Calculated properties

Task: estimate the DFT (r2SCAN) result for Cs2HgO2 in I4/mmm, tetragonal.
Answer: hole effective mass in the heaviest direction 2.48 m0, hole DOS mass 5.04 m0, energy separation between the highest and second-highest valence bands at the VBM k-point 0.17 eV and smallest separation ΔE_min to the next band for near-edge hole states 0.00 eV

Q: What does a learned potential, harmonic, on a structure that the potential relaxed and DFT didn't give for Sc2Zr5Ir3 in P4/mbm, tetragonal (element: Sc)?
A: The lowest Γ-point optical phonon frequency from a machine-learned potential (negative if imaginary) is 35 cm⁻¹, the ML-potential frequency of the top Gamma-point phonon excluding the LO shift is 237 cm⁻¹, the lowest cell-doubling zone-boundary phonon frequency (MLIP, imaginary modes shown as negative) is 25 cm⁻¹, the most negative phonon frequency (MLIP, 0 if no imaginary modes) is 0 cm⁻¹, the upper limit of the phonon spectrum predicted by an ML potential is 244 cm⁻¹ and the MLIP-predicted mean phonon wavenumber is 143 cm⁻¹.

Task: estimate the DFT (r2SCAN) result for CaRe2P2 in I4/mmm, tetragonal (remark: the magnetic order is undecided).
Answer: magnetization M 0.09 μ_B/atom

Q: What does optB86b-vdW give for Sb2Te3 in C2/m, monoclinic?
A: The magnetization M is 0.00 μ_B/atom.

Task: estimate the r2SCAN+rVV10 result for I2O5 in P2_1/c, monoclinic.
Answer: magnetization M 0.00 μ_B/atom

Task: estimate the DFT (PBE) result for WRePt2 in P4/mmm.
Answer: magnetization M 0.00 μ_B/atom

Task: estimate the G0W0@r2SCAN result for Na2Si2O5 in Cc, monoclinic (gap: G0W0).
Answer: calculated smallest direct gap from G₀W₀, neglecting the electron–hole interaction 8.05 eV

Task: estimate the the Bethe-Salpeter equation (on r2SCAN's bands) result for CuSnCl3 in R3c, rhombohedral.
Answer: lowest singlet exciton binding energy from the Bethe–Salpeter equation 0.572 eV, energy offset ΔE of the lowest optically bright exciton from the lowest singlet state 0.000 meV, total oscillator strength of the first bright excitonic transition 1.21 per nm³ and E(S1) − E(T1) 88.4 meV

Q: What does DFT (r2SCAN) give for RhP3 in R-3c, rhombohedral?
A: The enthalpy of formation is -0.05 eV/atom.

Task: estimate the DFT (r2SCAN) result for Ti2SiP in P6_3/mmc, hexagonal.
Answer: volumetric mass density 4.02 g/cm³, ΔE vs. competing phases 158 meV per atom, crystal binding energy relative to isolated atoms 5.25 eV/atom and N(EF) 0.77 per eV per atom

Q: What does DFT (r2SCAN) give for LuZnF5 in Cm, monoclinic?
A: The volumetric mass density is 5.84 g/cm³, the ΔE vs. competing phases is 122 meV per atom and the crystal binding energy relative to isolated atoms is 4.95 eV/atom.

Q: What does DFT (r2SCAN) give for Sr2(CN2)F2 in P-3m1, trigonal?
A: The ε_inf is 2.56.